Within r²SCAN-D4//ωB97X-D3(BJ), the gas-phase ion-pair formation e⁻ + MoCl4(OMe) → MoCl3(OMe)⁺ + Cl⁻ + e⁻ (remark: not checked against measurements) is found to have a thermochemical threshold energy at 0 K of 6.87 eV.